the reaction Ti(CH3CH(CH3)O)3* → Ti(CH3CH(CH3)O)2* + CH3CH(CH3)O* on Si/Ti-terminated Ti5Si3(0001) by rev-vdW-DF2 (remark: the program warned about an electronic state) -> Ti–O distance in the transition state, breaking bond 3.73 Å, abs(ν<sub>imag</sub>) at the TS, rigid slab 26 1/cm, net Bader charge of the adsorbate at the transition state -0.65 e, zero-point energy correction to the forward activation energy -0.05 eV